First-principles data

When B on Al's site next to Y on Al's site in wurtzite AlN [P63mc] (charge +1, spin 1/2, about Cs symmetry, nucleus: Al with 4 N at 1.85 to 1.91 Å, 1.91 Å from the atom with the most spin, mean of 2 alike) is calculated with DD-PBE0 on HSE06 geometries (remark: the sign means little, as η is near 1), the ²⁷Al quadrupolar coupling constant is 5.18 MHz.

We ran PBEsol on HSE06 geometries on the Cl-N pair (Cl_O–N_O) in α-alumina (charge +1, spin 1/2, about C1 symmetry, nucleus: Al with 4 O at 1.75 to 2.13 Å, 1 N at 2.02 Å and 1 Cl at 2.15 Å, 2.02 Å from the atom with the most spin) and found that its ²⁷Al quadrupolar coupling constant is 7.71 MHz and its atomic spin population (Voronoi partitioning) is 0.009 electrons.